crystal	symmetry	system	theory	remark	result
Ba2GaNbO6	Fm-3m	F on O's site	r2SCAN with HSE06 band edges	further charges may be stable	number of unpaired spins in charge state +1 0.00; number of unpaired spins in charge state 0 1
tetragonal AsIn2P	P-4m2, tetragonal	(100) face, top layer InP, then InAs, from the bulk band edges	r2SCAN+rVV10	-	E_vac − E_CBM 4.7 eV
K2LiAlP2	Ibam	K vacancy, in the growth that favours it most	r2SCAN with HSE06 band edges	further charges may be stable	defect formation energy with E_F halfway between the VBM and CBM 0.04 eV
HfZrO4	P-4m2	interstitial H	DD-RSH-CAM	-	transition level (+1/-1) above E_v 4.70 eV; transition level (+1/-1) below E_c 2.24 eV
monoclinic FO4PZr	C2/c, monoclinic	F self-interstitial (F_i)	r2SCAN with HSE06 band edges	-	number of unpaired spins in charge state +1 0.00; number of unpaired spins in charge state 0 1; number of unpaired spins in charge state -1 0.00
Ba2NdSbO6	R-3	O vacancy, in the growth that favours it most	r2SCAN with HSE06 band edges	further charges may be stable	defect formation energy of the +2 charge state for E_F at the valence band edge -4.17 eV; defect formation energy of the +1 charge state for E_F at the valence band edge -1.27 eV; defect formation energy of the 0 charge state for E_F at the valence band edge 1.58 eV
sulvanite Cu3NbS4	P-43m, cubic	N substitutional on S (N_S)	r2SCAN with HSE06 band edges	-	acceptor level (0/-1) above E_v 1.05 eV; acceptor level (0/-1) below E_c 1.57 eV
monoclinic As2SSc6	C2/m, monoclinic	(001) face, top layer As, then Sc and, on the other side, top layer Sc, then S	r²SCAN	-	average surface energy 1.17 J/m2; mean tensile surface stress averaged over in-plane directions 0.7 N/m
wurtzite OZn	P6_3mc, hexagonal	F substitutional on O neighboring a Zn vacancy defect (F_O–v_Zn)	PBE0	-	donor level (+1/0) above E_v 0.73 eV; acceptor level (0/-1) above E_v 1.13 eV
rhombohedral AlGaSb2	R3m, rhombohedral	-	r2SCAN+rVV10 with HSE06 band edges	-	p-type limit of E_F − E_V -0.70 eV; n-type pinning energy below the conduction band minimum -0.25 eV
C30H26Cu3N4O10	P-1	(010) surface, ending in H (out of 4 H) over half a plane of H, C, C, half a plane of H, C, 3 H (out of 4 H) and C	r2SCAN+rVV10	-	γ_surf 0.1 J/m2
tetragonal FeNb4Ta5	P4/mmm, tetragonal	(100) face, top layer 5 Ta, then Nb4Fe and, on the other side, top layer Nb4Fe, then 5 Ta	r²SCAN	-	average surface energy 2.62 J/m2; mean tensile surface stress averaged over in-plane directions 1.1 N/m
Ruddlesden-Popper Al2La2O7Sr	-	N substitutional on O (N_O), site multiplicity 4, Wyckoff letter e, coordinates 0 0 0.3	HSE	further charges may be stable	transition level (+3/0) above E_v 1.10 eV; transition level (+3/0) below E_c 3.28 eV; acceptor level (0/-1) above E_v 1.81 eV; acceptor level (0/-1) below E_c 2.57 eV
orthorhombic AlCa3P3	Pnma, orthorhombic	Al vacancy defect (v_Al)	r2SCAN with HSE06 band edges	further charges may be stable	triple donor level (+3/+2) above E_v 0.40 eV; triple donor level (+3/+2) below E_c 1.16 eV; transition level (+2/-2) above E_v 0.58 eV; transition level (+2/-2) below E_c 0.98 eV; triple acceptor level (-2/-3) above E_v 0.87 eV; triple acceptor level (-2/-3) below E_c 0.69 eV
orthorhombic CuSScSe2Sr	Cmcm, orthorhombic	Nd substitutional on Sr (Nd_Sr)	r2SCAN with HSE06 band edges	further charges may be stable; 4f levels left out	donor level (+1/0) above E_v 1.59 eV; donor level (+1/0) below E_c 0.03 eV
Cu2Cd0.1Zn0.9GeTe4	I-42m	random alloy	HSE	-	calculated band gap with SOC 0.25 eV; calculated smallest direct gap 0.55 eV; calculated band-gap bowing 0.06 eV
orthorhombic FIO2	P2_12_12_1, orthorhombic	(100) face, top layer F, then I and O, from the bulk band edges	r2SCAN+rVV10	-	E_vac − E_CBM 3.8 eV
β-GeSe2	-	Ge vacancy defect (v_Ge), site multiplicity 4, Wyckoff letter e, coordinates 0.17 0.15 0.28	r2SCAN+rVV10 with HSE06 band edges	further charges may be stable	zero-phonon line for hole capture in charge state -2 1.71 eV; d_FC (hole capture, initial charge state -2) 0.53 eV; mean phonon energy of the q → q + 1 hole-capture transition with q = -2 10 meV; lower bound on the electron–phonon coupling strength (Huang–Rhys S) for hole capture at defect charge -2 53.6; classical barrier for nonradiative hole capture in charge state -2 0.67 eV; peak photon energy emitted if hole capture by the -2 charge state is radiative 1.18 eV
tetragonal Cu2HgO4	I4_1/a, tetragonal	Cr substitutional on Cu (Cr_Cu), in equilibrium with the host's decomposition products	r2SCAN with HSE06 band edges	further charges may be stable	defect formation energy with E_F halfway between the VBM and CBM 1.65 eV
hexagonal Br3La	P6_3/m, hexagonal	(21-30) face, top layer 2 Br, then Br and La	r2SCAN+rVV10	-	E_SS − E_V (filled surface states) 0.14 eV; isotropic part of the surface stress tensor (positive for tension) 0.6 N/m
orthorhombic AlBa2BiS5	Cmc2_1, orthorhombic	(130) face, top layer S, then 2 S and S, from the bulk band edges	r2SCAN+rVV10	-	ionization energy 5.8 eV
leiteite (As2O4Zn)	-	Cl substitutional on O (Cl_O), site multiplicity 4, Wyckoff letter e, coordinates 0.01 0.23 0.81	r2SCAN+rVV10 with HSE06 band edges	-	donor level (+1/0) above E_v 3.15 eV; donor level (+1/0) below E_c 1.70 eV; acceptor level (0/-1) above E_v 3.39 eV; acceptor level (0/-1) below E_c 1.46 eV
Sr7Zr(BO3)6	R-3	Cr on Zr's site, in the growth that favours it most	r2SCAN with HSE06 band edges	-	defect formation energy of the +2 charge state for E_F at the valence band edge -0.33 eV; defect formation energy of the +1 charge state for E_F at the valence band edge -0.08 eV; defect formation energy of the 0 charge state for E_F at the valence band edge 0.82 eV; defect formation energy of the -1 charge state for E_F at the valence band edge 2.68 eV; defect formation energy of the -2 charge state for E_F at the valence band edge 7.83 eV
CuBeGaSe3	Cm	Be on Ga's site, in the growth that favours it most	r2SCAN with HSE06 band edges	-	defect formation energy of the 0 charge state for E_F at the valence band edge 0.35 eV; defect formation energy of the -1 charge state for E_F at the valence band edge 0.47 eV